{"formula": "one Nb atom on free-standing monolayer h-BN with a V_B + 3 O complex (single B vacancy, 3 rim atoms replaced by O)", "case": "as adsorbed", "xc": "r2SCAN+rVV10", "remark": "this method missed its lab check", "magnitude of z relative to the sheet midplane [Å]": 2.15}